Q: What does DFT (PBEsol) give for the (100) facet of tetragonal Ir4Ni (space group I4/m) (film thickness 11.9 Å)?
A: The work function is 5.1 eV.

Task: estimate the r2SCAN+SOC result for neutral argon in an interstitial position in rhombohedral CaGe2P2 (space group R-3m) (calculated in a cell of 35 atoms).
Answer: density of states within about 0.4 eV of the Fermi level 0.116 states/eV per atom